Zr adatom on Mo(100) / GGA-PBEsol / shortest interatomic distance to Mo at the top of the lowest hopping barrier 2.42 Å / transition-state height above the clean surface's topmost atom, for the lowest-barrier hop 1.31 Å / Bader partial charge at the lowest-barrier hop's transition state 0.71 e / absolute Hirshfeld spin moment of the adatom at the saddle point of the easiest hop 0.00 μB